Relaxed structures from a DFT study of interstitial Zn at the Ga core of the perfect 60° dislocation in GaAs (F-43m)

They can include metastable forms and reference structures, such as a clean host or a free molecule. Learned potentials proposed many of the starting structures, and made any amorphous part.

The defect in the dipole's cell (As288Ga288Zn, charge -2), relaxed in r2SCAN:
577
Lattice="18.9511 -19.7375 -0.8986 22.6495 19.7375 0.508 0 0 16.0337" pbc="T T T"
As 24.754 -0.435 -0.192
Ga 26.983 0.458 -0.192
As 23.002 -3.712 0.02
Ga 18.329 -2.882 0.004
Ga 25.307 -2.863 0.028
Ga 23.17 -6.171 0.144
As 16.093 -3.758 0.087
As 20.647 -16.853 0.199
Ga 23.024 -16.019 0.2
As 23.187 -13.552 0.232
As 25.605 -10.265 0.231
Ga 20.916 -9.454 0.221
As 20.863 -6.995 0.164
As 27.958 -6.902 0.21
Ga 16.258 -6.2 0.223
As 30.35 -3.394 0.194
Ga 16.108 -16.044 0.251
As 16.266 -13.589 0.318
Ga 25.551 -12.756 0.25
Ga 18.566 -12.745 0.259
As 18.613 -10.289 0.264
Ga 27.951 -9.419 0.272
Ga 30.302 -5.949 0.275
Ga 14.055 -9.492 0.382
As 14.004 -7.068 0.387
Ga 11.644 -3.023 0.413
Ga 32.934 -2.685 0.444
As 11.14 -0.648 0.384
As 11.773 -10.303 0.508
Ga 9.47 -6.373 0.619
As 40.453 -0.435 0.633
As 33.583 -0.284 0.561
Ga 35.957 0.419 0.619
As 7.158 -7.051 0.726
As 9.47 -3.989 0.741
As 36.457 2.854 0.816
Ga 5.175 -2.852 0.871
Ga 1.214 0.447 1.031
Ga 32.098 3.937 1.011
Ga 34.423 7.024 0.953
As 5.724 -0.436 1.064
Ga 8.144 0.334 1.064
As 8.824 2.749 1.136
As 32.112 6.336 1.06
Ga 29.807 10.275 1.171
As 29.84 3.183 1.303
Ga 11.356 3.458 1.268
As 11.313 6.01 1.253
Ga 13.649 6.933 1.332
Ga 27.541 7.105 1.302
As 13.654 9.455 1.275
As 27.505 9.522 1.292
Ga 16.001 10.278 1.345
As 16.065 12.763 1.335
Ga 25.328 13.599 1.347
As 18.401 6.15 1.419
As 25.301 6.187 1.386
Ga 20.708 6.98 1.422
As 20.667 9.441 1.382
Ga 22.972 10.279 1.362
As 23.028 12.737 1.377
Ga 18.426 13.56 1.383
As 18.631 16.021 1.429
As 25.508 16.05 1.413
Ga 21.004 16.867 1.447
As 14.438 -0.545 1.548
Ga 30.253 0.785 1.545
As 16.246 2.836 1.474
As 23.197 2.862 1.547
Ga 18.551 3.684 1.511
Ga 25.441 3.734 1.458
Ga 16.665 0.386 1.679
As 21.338 -0.442 1.778
Ga 23.593 0.419 1.782
As 28.173 -0.336 1.88
As 19.509 -3.72 2.03
Ga 21.785 -2.882 1.996
As 26.59 -3.652 2.073
Ga 14.927 -2.933 2.073
Ga 28.925 -2.715 2.115
As 17.198 -16.883 2.242
Ga 19.53 -16.022 2.21
Ga 22.031 -12.732 2.237
As 22.085 -10.268 2.227
Ga 24.415 -9.448 2.225
As 17.41 -7.02 2.227
As 24.379 -6.976 2.164
Ga 19.687 -6.175 2.161
Ga 26.705 -6.124 2.19
As 19.702 -13.563 2.255
Ga 15.157 -12.747 2.337
As 29.116 -10.306 2.295
Ga 17.468 -9.468 2.273
As 31.475 -6.872 2.304
As 15.186 -10.308 2.371
Ga 12.863 -6.274 2.41
Ga 33.857 -6.108 2.43
As 12.746 -3.86 2.397
Ga 10.628 -9.533 2.537
As 34.027 -3.629 2.463
Ga 36.463 -2.859 2.539
As 10.607 -7.132 2.596
As 37.008 -0.434 2.628
Ga 39.375 0.416 2.646
Ga 32.451 0.676 2.577
Ga 6.072 -6.207 2.755
Ga 8.463 -3.094 2.788
Ga 35.417 3.754 2.839
As 6.161 -3.774 2.85
As 35.519 6.186 2.934
As 2.297 -0.408 3.024
As 33.136 3.023 2.966
As 9.054 -0.727 3.091
Ga 4.666 0.443 3.064
As 5.209 2.872 3.099
Ga 7.654 3.628 3.134
Ga 30.978 7.095 3.099
As 7.759 6.12 3.16
Ga 10.137 6.903 3.235
As 30.956 9.503 3.151
As 12.665 2.708 3.312
Ga 28.741 3.926 3.318
As 28.687 6.336 3.293
Ga 12.486 10.337 3.258
Ga 26.384 10.319 3.31
As 26.419 12.754 3.338
Ga 13.144 0.236 3.431
Ga 14.984 3.639 3.434
As 14.874 6.126 3.361
As 21.874 6.159 3.436
Ga 17.204 6.965 3.406
Ga 24.156 7.003 3.392
As 17.178 9.44 3.357
As 24.107 9.456 3.363
Ga 19.508 10.262 3.382
As 19.574 12.726 3.384
Ga 21.902 13.564 3.387
As 22.109 16.022 3.439
Ga 24.439 16.899 3.429
As 19.757 2.858 3.546
As 26.574 2.923 3.489
Ga 22.034 3.702 3.533
As 17.88 -0.448 3.733
Ga 20.138 0.409 3.738
As 24.785 -0.423 3.837
Ga 27.009 0.505 3.81
As 23.007 -3.706 4.03
Ga 18.327 -2.883 4.013
Ga 25.313 -2.857 4.037
As 16.092 -3.759 4.096
As 20.651 -16.852 4.204
Ga 23.026 -16.019 4.207
As 23.187 -13.552 4.24
As 25.604 -10.267 4.239
Ga 20.917 -9.453 4.229
As 20.865 -6.993 4.173
As 27.955 -6.908 4.216
Ga 16.257 -6.201 4.231
Ga 23.172 -6.168 4.153
As 30.335 -3.418 4.182
Ga 16.102 -16.046 4.258
As 16.262 -13.589 4.326
Ga 25.551 -12.757 4.259
Ga 18.564 -12.745 4.267
As 18.613 -10.289 4.272
Ga 27.95 -9.424 4.28
Ga 30.299 -5.964 4.275
Ga 14.055 -9.494 4.391
As 14.003 -7.069 4.396
Ga 11.644 -3.025 4.422
As 11.14 -0.649 4.394
As 11.773 -10.305 4.518
Ga 32.892 -2.714 4.455
Ga 9.47 -6.375 4.628
As 40.478 -0.441 4.626
As 33.491 -0.294 4.572
Ga 35.908 0.431 4.623
As 7.157 -7.054 4.734
As 9.47 -3.99 4.749
As 36.443 2.859 4.825
Ga 5.174 -2.851 4.878
Ga 1.229 0.447 5.031
Ga 32.123 3.93 5.016
Ga 34.424 7.021 4.964
As 5.721 -0.434 5.072
Ga 8.142 0.334 5.072
As 8.823 2.749 5.144
As 32.115 6.329 5.076
Ga 29.807 10.272 5.18
As 29.88 3.122 5.288
Ga 11.355 3.458 5.276
As 11.311 6.009 5.261
Ga 13.648 6.931 5.34
Ga 27.55 7.085 5.314
As 13.653 9.451 5.283
As 27.51 9.507 5.3
Ga 16.002 10.27 5.349
As 16.069 12.753 5.335
As 18.399 6.151 5.428
As 25.301 6.189 5.399
Ga 20.707 6.98 5.432
As 20.665 9.442 5.391
Ga 22.97 10.281 5.371
As 23.026 12.739 5.386
Ga 18.429 13.554 5.388
Ga 25.326 13.603 5.352
As 18.641 16.014 5.431
As 25.507 16.053 5.42
As 16.247 2.836 5.485
Ga 18.551 3.685 5.523
Ga 25.442 3.74 5.486
Ga 21.012 16.863 5.452
As 14.439 -0.545 5.559
As 23.2 2.864 5.559
Ga 16.666 0.386 5.691
As 21.332 -0.442 5.785
As 28.279 -0.354 5.824
Ga 23.584 0.419 5.788
As 19.51 -3.719 6.039
Ga 21.786 -2.881 6.005
As 26.603 -3.646 6.082
Ga 14.927 -2.932 6.082
Ga 28.958 -2.757 6.13
Ga 30.293 0.877 6.09
As 17.203 -16.88 6.244
Ga 19.534 -16.02 6.215
Ga 22.033 -12.73 6.244
As 22.087 -10.265 6.235
Ga 24.418 -9.446 6.233
As 17.41 -7.019 6.236
As 24.384 -6.972 6.172
Ga 19.687 -6.174 6.169
Ga 26.712 -6.122 6.198
As 19.704 -13.561 6.262
Ga 15.162 -12.743 6.348
As 29.115 -10.309 6.303
Ga 17.47 -9.466 6.282
As 31.474 -6.879 6.308
As 15.188 -10.305 6.38
Ga 12.863 -6.274 6.419
Ga 33.86 -6.129 6.428
As 12.747 -3.86 6.406
As 34.041 -3.657 6.447
Ga 10.628 -9.535 6.547
Ga 36.474 -2.865 6.536
As 10.607 -7.133 6.604
As 37.046 -0.442 6.586
Ga 39.402 0.418 6.624
Ga 32.62 0.681 6.679
Ga 6.071 -6.205 6.762
Ga 8.462 -3.093 6.795
As 6.16 -3.772 6.858
Ga 35.435 3.766 6.86
As 35.523 6.194 6.948
As 2.295 -0.407 7.034
As 33.151 3.055 6.998
As 9.052 -0.726 7.099
Ga 4.664 0.443 7.074
As 5.209 2.871 7.108
Ga 7.653 3.627 7.143
Ga 30.98 7.093 7.111
As 7.758 6.119 7.169
Ga 10.136 6.901 7.244
As 30.956 9.502 7.16
As 12.663 2.709 7.321
Ga 28.789 3.88 7.349
As 28.701 6.3 7.297
Ga 12.485 10.333 7.265
Ga 26.382 10.325 7.309
As 26.418 12.759 7.341
Ga 13.142 0.237 7.439
Ga 14.983 3.64 7.443
As 14.873 6.127 7.37
As 21.875 6.16 7.445
Ga 17.203 6.967 7.415
Ga 24.156 7.006 7.402
As 17.177 9.442 7.367
As 24.106 9.459 7.371
Ga 19.507 10.262 7.392
As 19.573 12.726 7.394
Ga 21.901 13.565 7.397
As 22.108 16.023 7.45
Ga 24.439 16.9 7.438
As 26.602 2.901 7.485
Ga 22.04 3.701 7.546
As 19.761 2.859 7.556
As 17.887 -0.445 7.745
As 24.803 -0.428 7.818
Ga 20.148 0.41 7.751
Ga 27.042 0.471 7.777
As 23.01 -3.706 8.037
Ga 18.329 -2.881 8.022
Ga 25.318 -2.862 8.046
As 16.094 -3.757 8.105
As 20.649 -16.852 8.212
Ga 23.025 -16.019 8.215
As 23.187 -13.552 8.248
As 25.604 -10.267 8.248
Ga 20.918 -9.451 8.238
As 20.866 -6.992 8.181
As 27.957 -6.907 8.227
Ga 16.258 -6.199 8.24
Ga 23.173 -6.168 8.161
As 30.358 -3.424 8.198
Ga 16.117 -16.043 8.267
As 16.269 -13.587 8.334
Ga 25.55 -12.757 8.267
Ga 18.57 -12.743 8.276
As 18.615 -10.287 8.28
Ga 27.951 -9.423 8.288
Ga 30.305 -5.969 8.284
Ga 14.055 -9.492 8.4
As 14.004 -7.067 8.405
Ga 11.644 -3.023 8.43
Ga 32.933 -2.762 8.446
As 11.138 -0.648 8.402
As 11.773 -10.303 8.527
As 33.693 -0.391 8.546
Ga 9.47 -6.373 8.636
As 40.465 -0.435 8.633
Ga 36.037 0.416 8.611
As 7.157 -7.05 8.741
As 9.469 -3.989 8.757
As 36.466 2.858 8.835
Ga 5.174 -2.851 8.887
Ga 1.221 0.447 9.04
Ga 34.42 7.022 8.977
As 5.72 -0.435 9.082
Ga 8.141 0.334 9.081
Ga 32.093 3.931 9.05
As 32.111 6.332 9.091
As 8.823 2.749 9.153
Ga 29.807 10.277 9.186
Ga 11.355 3.458 9.285
As 11.311 6.01 9.27
Ga 13.647 6.933 9.349
Ga 27.547 7.097 9.298
As 13.653 9.453 9.293
As 27.508 9.516 9.293
As 16.065 12.755 9.347
As 29.87 3.094 9.366
As 18.399 6.153 9.437
As 25.308 6.181 9.399
Ga 20.707 6.981 9.44
As 20.665 9.443 9.399
Ga 16.001 10.273 9.36
Ga 22.97 10.282 9.38
As 23.026 12.74 9.395
Ga 18.426 13.555 9.397
Ga 25.327 13.602 9.36
As 18.638 16.017 9.439
As 25.506 16.052 9.429
As 16.246 2.838 9.492
Ga 18.55 3.687 9.53
Ga 25.471 3.728 9.489
Ga 21.009 16.868 9.46
As 14.438 -0.543 9.565
As 23.22 2.862 9.564
Ga 16.664 0.388 9.697
As 21.365 -0.436 9.792
As 28.276 -0.372 9.788
Ga 23.63 0.42 9.797
As 19.515 -3.715 10.047
Ga 21.793 -2.877 10.013
As 26.598 -3.656 10.093
Ga 14.928 -2.93 10.09
Ga 28.947 -2.751 10.123
Ga 19.537 -16.02 10.226
As 22.086 -10.266 10.244
Ga 24.416 -9.448 10.242
As 17.413 -7.016 10.244
As 24.381 -6.976 10.18
Ga 19.691 -6.17 10.177
Ga 26.707 -6.126 10.208
Ga 30.296 0.827 10.21
As 17.208 -16.881 10.257
As 19.706 -13.562 10.272
Ga 22.033 -12.731 10.254
As 29.115 -10.307 10.313
Ga 17.472 -9.464 10.29
As 31.474 -6.875 10.323
Ga 15.165 -12.742 10.355
As 15.19 -10.304 10.388
Ga 12.865 -6.269 10.427
Ga 33.86 -6.126 10.447
As 12.747 -3.856 10.414
As 34.04 -3.654 10.477
Ga 36.476 -2.867 10.549
Ga 32.65 0.642 10.486
Ga 10.632 -9.525 10.555
As 10.61 -7.125 10.613
As 37.061 -0.446 10.628
Ga 39.41 0.417 10.653
Ga 6.071 -6.205 10.77
Ga 8.462 -3.093 10.804
As 6.16 -3.772 10.867
Ga 35.43 3.763 10.863
As 2.289 -0.407 11.044
As 33.159 3.023 10.99
As 35.528 6.192 10.953
As 9.052 -0.725 11.108
Ga 4.661 0.442 11.082
As 5.207 2.871 11.116
Ga 30.975 7.117 11.117
Ga 7.653 3.627 11.151
As 7.758 6.12 11.178
As 30.96 9.522 11.168
As 12.664 2.71 11.329
As 28.679 6.383 11.303
Ga 10.136 6.902 11.252
Ga 12.484 10.336 11.276
Ga 26.383 10.321 11.313
As 26.419 12.756 11.348
Ga 13.143 0.238 11.447
Ga 28.794 3.985 11.356
As 14.873 6.128 11.379
As 21.877 6.159 11.45
Ga 17.203 6.968 11.424
Ga 24.161 7 11.405
As 17.177 9.444 11.377
As 24.108 9.454 11.377
Ga 19.507 10.264 11.4
As 19.572 12.729 11.403
Ga 21.9 13.567 11.405
Ga 24.438 16.9 11.447
As 26.635 2.923 11.499
Ga 14.983 3.641 11.451
Ga 22.042 3.701 11.544
As 22.106 16.025 11.458
As 19.762 2.859 11.559
As 17.888 -0.445 11.746
Ga 20.148 0.41 11.747
Ga 27.094 0.49 11.741
As 24.838 -0.41 11.853
As 23.015 -3.7 12.046
Ga 18.329 -2.88 12.028
As 16.094 -3.757 12.112
Ga 25.324 -2.85 12.056
As 20.651 -16.852 12.224
Ga 23.026 -16.019 12.225
Ga 20.919 -9.45 12.246
As 20.868 -6.989 12.189
As 27.957 -6.904 12.235
Ga 16.259 -6.198 12.248
Ga 23.176 -6.163 12.169
As 30.344 -3.404 12.205
Ga 16.115 -16.042 12.276
As 16.269 -13.586 12.343
As 23.188 -13.552 12.257
Ga 25.551 -12.756 12.276
Ga 18.57 -12.742 12.284
As 18.616 -10.286 12.289
As 25.605 -10.266 12.257
Ga 27.951 -9.421 12.298
Ga 30.301 -5.953 12.295
Ga 14.057 -9.49 12.408
As 14.005 -7.066 12.413
Ga 11.644 -3.021 12.439
As 11.139 -0.646 12.411
As 11.776 -10.3 12.534
Ga 32.914 -2.725 12.464
As 33.621 -0.332 12.513
Ga 9.47 -6.371 12.645
Ga 35.991 0.423 12.628
Zn 30.202 0.879 12.634
As 40.47 -0.438 12.656
As 7.158 -7.046 12.751
As 9.47 -3.987 12.766
As 36.463 2.859 12.84
Ga 5.173 -2.851 12.896
Ga 32.103 3.942 13.028
Ga 34.424 7.027 12.98
As 5.717 -0.435 13.091
Ga 8.139 0.334 13.089
Ga 1.224 0.447 13.056
As 32.114 6.342 13.087
As 8.822 2.749 13.162
Ga 29.806 10.281 13.196
Ga 11.354 3.458 13.293
As 11.311 6.011 13.278
Ga 27.533 7.12 13.319
As 13.653 9.455 13.303
As 27.502 9.533 13.312
As 29.86 3.176 13.368
As 18.401 6.152 13.444
As 25.304 6.178 13.408
Ga 13.647 6.934 13.358
Ga 20.71 6.98 13.446
As 20.666 9.443 13.407
Ga 16.002 10.274 13.371
Ga 22.972 10.28 13.386
As 23.026 12.739 13.402
As 16.066 12.757 13.362
Ga 18.427 13.556 13.408
Ga 25.327 13.599 13.368
As 25.506 16.05 13.438
As 16.248 2.837 13.499
Ga 18.553 3.686 13.535
Ga 25.458 3.72 13.486
As 18.638 16.017 13.454
Ga 21.01 16.866 13.472
As 14.441 -0.543 13.573
As 23.205 2.865 13.568
Ga 16.669 0.387 13.704
As 21.34 -0.442 13.792
Ga 23.594 0.421 13.789
As 28.295 -0.339 13.919
Ga 21.787 -2.881 14.019
As 19.51 -3.718 14.054
As 26.603 -3.642 14.102
Ga 14.928 -2.931 14.098
Ga 19.533 -16.021 14.235
As 24.384 -6.971 14.189
Ga 19.689 -6.173 14.186
Ga 26.711 -6.118 14.216
Ga 28.957 -2.743 14.157
As 17.204 -16.882 14.267
As 19.705 -13.562 14.281
Ga 22.033 -12.73 14.262
As 22.087 -10.265 14.253
As 29.116 -10.305 14.321
Ga 17.471 -9.466 14.298
Ga 24.418 -9.445 14.25
As 17.411 -7.019 14.252
As 31.472 -6.865 14.332
Ga 15.162 -12.744 14.363
As 15.188 -10.306 14.396
Ga 12.864 -6.272 14.435
As 12.747 -3.857 14.422
Ga 33.856 -6.111 14.457
As 34.032 -3.635 14.484
Ga 32.666 0.675 14.503
Ga 10.628 -9.53 14.562
As 10.608 -7.128 14.621
Ga 36.468 -2.859 14.559
As 37.03 -0.437 14.642
Ga 39.388 0.417 14.662
Ga 6.072 -6.205 14.78
Ga 8.462 -3.093 14.813
As 6.16 -3.772 14.875
Ga 35.432 3.76 14.87
As 33.146 3.044 14.987
As 35.524 6.191 14.96
As 9.054 -0.725 15.116
As 2.29 -0.409 15.058
Ga 4.661 0.442 15.094
Ga 30.323 0.56 15.131
As 5.208 2.871 15.126
Ga 30.972 7.102 15.12
Ga 7.653 3.627 15.16
As 7.758 6.12 15.187
As 30.956 9.51 15.175
As 12.665 2.709 15.337
As 28.673 6.367 15.311
Ga 10.137 6.903 15.261
Ga 12.484 10.342 15.285
Ga 26.381 10.327 15.332
Ga 28.74 3.965 15.356
As 14.874 6.127 15.386
Ga 17.204 6.967 15.433
Ga 24.159 7.001 15.412
As 17.178 9.443 15.386
As 24.107 9.455 15.386
Ga 19.508 10.263 15.409
As 19.573 12.728 15.413
As 26.418 12.76 15.361
Ga 21.902 13.565 15.415
Ga 13.144 0.237 15.454
As 26.591 2.901 15.509
Ga 14.985 3.64 15.459
As 21.876 6.159 15.46
As 22.106 16.024 15.47
Ga 24.438 16.897 15.457
As 19.759 2.857 15.568
Ga 22.037 3.701 15.554
As 17.887 -0.446 15.757
Ga 20.148 0.409 15.759
